DFT results

crystal, space group, system, method, remark, result, measured
Pd₂TeSe₆(0001) surface, P3̄1m, 4.8 Å film, PBEsol, -, calculated smallest direct gap 0.467 eV, -
Al₂Si₂O₇, C2/m, -, HSE06, -, calculated smallest direct gap 7.353 eV, -
Cd₂ZnTe₃(100) surface, C2, 6.7 Å film, HSE06, -, calculated smallest direct gap 2.356 eV, -
In₂SnTeO₈, Cmmm, -, HSE12s+SOC, -, calculated smallest direct gap 2.998 eV, -
LiBaP, P63/mmc, "(11-20) surface, 9.0 Å film", HSEsol, -, calculated smallest direct gap 1.375 eV, -
SrPb₄Se₅(010) surface, Immm, 12.2 Å film, HSE06, -, calculated smallest direct gap 1.714 eV, -
Cs₂SeF₄Cl₂, I4/m, -, HISS+SOC, -, calculated smallest direct gap 4.314 eV; hole mass (harmonic mean over directions) 3.403 m_e, -
CaBi₂F₈(100) surface, I4/mmm, 8.4 Å film, HSE06, -, calculated smallest direct gap 5.921 eV, -
Cs2SeCl6, Fm-3m, "(110) surface, 10.9 Å film", optB88-vdW, -, calculated smallest direct gap 2.751 eV, -
Mg₂AgInS₄(010) surface, Cm, 6.1 Å film, r²SCAN, -, calculated smallest direct gap 1.401 eV, -
CaAl₂Te₄(100) surface, I422, 8.0 Å film, HSE06, -, calculated smallest direct gap 2.790 eV, -
NbSeSI2, P-1, "sheet, 2 layers", LDA, -, calculated smallest direct gap 1.406 eV, -
YSc2N3, Pmmn, "(100) surface, 8.1 Å film", HSE06, -, calculated smallest direct gap 0.743 eV, -
In2GaN3, P-3m1, -, HSE06, -, calculated smallest direct gap 1.673 eV, -
Na₄InBr₅(100) surface, I4/m, 14.4 Å film, sX-LDA, -, calculated smallest direct gap 2.730 eV, -
Mg₃BN₃ (magnesium boron nitride), P4/mmm, "(110) face, 6.5 Å film", HISS, -, calculated smallest direct gap 2.635 eV, -
Te, Pm-3m, "(111) surface, 10.9 Å film", r²SCAN, doubtful: the gap is so narrow that the bands may be crossed or inverted, calculated smallest direct gap 0.665 eV, bulk Te (P3121): band gap = 0.33 eV (298 K)
SnGeSe₄, P2₁/m, -, HSE03, -, calculated smallest direct gap 0.752 eV, -
In₂SeS(110) surface, Pmn2₁, 7.6 Å film, HSE06, -, calculated smallest direct gap 1.458 eV, -
As₅P, Aem2, "2D sheet, 1 layer", HSEsol, -, calculated smallest direct gap 1.076 eV, -
wurtzite magnesium sulphide(112̄0) surface, -, 10.1 Å film, GW (G0W0 from r2SCAN), -, calculated smallest direct gap 5.800 eV, -
Al₂PAs, I4̄2d, -, WC, -, calculated smallest direct gap 1.373 eV, -
zircon-type lutetium orthovanadate(100) surface, I4₁/amd, 3.5 Å film, r²SCAN, -, calculated smallest direct gap 3.736 eV, bulk LuVO4 (I41/amd): band gap = 3.8 eV (single crystal)
Pb₄Se₃Te(110) surface, P4/mmm, 15.5 Å film, HSE06, -, calculated smallest direct gap 1.006 eV, -
PbCdSe₂(101̄0) surface, P6₃mc, 7.3 Å film, PBEsol, -, calculated smallest direct gap 1.360 eV, -
HgIn₂PbCl₄, C2/m, -, HSE06, -, calculated smallest direct gap 2.768 eV, -
GaAl₃N₂P₂(112̄0) surface, P3m1, 8.7 Å film, r²SCAN, -, calculated smallest direct gap 1.372 eV, -
Ti2RuNiSb2, I-42d, "(110) surface, 6.3 Å film", TASK, -, calculated smallest direct gap 0.207 eV, -
Hg₃S₂Se(010) surface, Cmc2₁, 7.3 Å film, HISS+SOC, -, calculated smallest direct gap 1.816 eV, -
BaScTe3, C2/m, "(001) surface, 8.1 Å film", WC, -, calculated smallest direct gap 0.477 eV, -
BeCd₄Te₅(100) surface, Imm2, 6.7 Å film, HSE06, -, calculated smallest direct gap 2.419 eV, -
RbAuS2, Cmcm, "(100) surface, 5.7 Å film", HSE06, -, calculated smallest direct gap 2.598 eV, -